{"compound": "monoclinic K3La2YO6", "space_group": "C2/m", "method": "r2SCAN", "effective mass of electrons at an angle of 15° to the normal of the ab plane [m₀]": 0.69, "electron effective mass m_e* along the b direction [m₀]": 0.89, "electron m* at 15° relative to the a axis [m₀]": 0.93}
{"compound": "monoclinic BiHg4S2Cl5", "space_group": "P2_1", "method": "r2SCAN+rVV10 shifted to the HSE06 gap", "n(0)": 2.28, "ε_∞": 5.18, "index of refraction at 589 nm": 2.41, "optical anisotropy Δn in the long-wavelength limit": 0.172, "589 nm birefringence": 0.227, "V_d": 12}
{"compound": "tetragonal ordered In0.5Al0.5P", "space_group": "P-4m2", "method": "HSE06", "theoretical energy gap [eV]": 2.3, "measured": "In0.5Al0.5P (alloy, F-43m): smallest direct gap 2.61 eV (film, 6e+17 carriers per cm³, p-type cladding layer in laser structure, photoreflectance)"}
{"compound": "LaAu2Zn2", "space_group": "I4/mmm", "method": "r2SCAN", "modulus of rigidity [GPa]": 17.4, "Young's modulus [GPa]": 49.0, "ν": 0.41, "ρ [g/cc]": 10.6, "K [GPa]": 92.7, "universal anisotropic index": 1.0}